compound  space group  method  calculated band gap Eg [eV]
W2Pt3  I4/mmm  PBEsol  0.0